Within rev-vdW-DF2, Sn2ZrS4Te2 (P-3m1, No. 164) (pressure: 8 GPa) is found to have a density of states within about 0.2 eV of the Fermi energy of 0.413 states/eV per atom.
Within hybrid DFT (HSE06), Hf2TlC MAX phase (-3% axial strain in the [0001] direction) is found to have a density of states within about 0.2 eV of the Fermi energy of 0.174 states/eV per atom.
CrMoC2 (P-6m2, No. 187) was studied in WC, where its density of states within about 0.2 eV of the Fermi energy equals 0.270 states/eV per atom and its average Fermi velocity equals 4.212 10⁵ m/s.
Mg5NiIn (P4/mmm, No. 123) was studied in GAM, where its density of states within about 0.2 eV of the Fermi energy equals 0.406 states/eV per atom.
ordered HfSi0.5Ge0.5 (Pmc2_1, No. 26) was studied in DFT (PBEsol), where its density of states within about 0.2 eV of the Fermi energy equals 0.200 states/eV per atom.
Within DFT (r2SCAN), Nb2WMo4 (Fmm2, No. 42) (uniaxial strain ∥ [010]: +3.6%, transverse dimensions constant) is found to have a density of states within about 0.2 eV of the Fermi energy of 0.546 states/eV per atom, a strain energy of 21.79 meV atom⁻¹ and a σ (uniaxial, tension positive) of 11.69 GPa.
ZrTiTa2N4 (Pmm2, No. 25) (+2% (001) biaxial strain) was studied in DFT (PBEsol), where its density of states within about 0.2 eV of the Fermi energy equals 0.354 states/eV per atom, its strain energy equals 16.35 meV atom⁻¹ and its mean in-plane stress σ∥ (positive = tensile) equals 12.37 GPa.
Within DFT (PBEsol), Hf3ZrFe4 (P4/mmm) is found to have a density of states within about 0.2 eV of the Fermi energy of 0.462 states/eV per atom.